DFT results

r2SCAN+rVV10 gives Ag2S2SnTe2Zn (space group Fmm2, no. 42) a K/G of 3.67, a longitudinal wave velocity of 3.63 km/s, a shear wave velocity of 1.62 km/s, an average sound speed v_avg of 1.83 km/s, a Debye temperature (ΘD) of 182 K and a minimum lattice thermal conductivity of 0.43 W m⁻¹ K⁻¹.
r2SCAN+rVV10 predicts that C16H24AgKN4O12 (space group I4/m, no. 87) has a K/G of 2.99, a longitudinal wave velocity of 3.91 km/s, a shear wave velocity of 1.88 km/s, an average sound speed v_avg of 2.11 km/s, a Debye temperature (ΘD) of 302 K and a minimum lattice thermal conductivity of 0.98 W m⁻¹ K⁻¹.